Simulation summary

Formula  Space group  Theory  Volume [Å³ per atom]
ZnCuSi₂O₆  Cm, monoclinic  PBEsol  10
CdHg7Zn2Te10  P1  Stillinger-Weber (force field)  33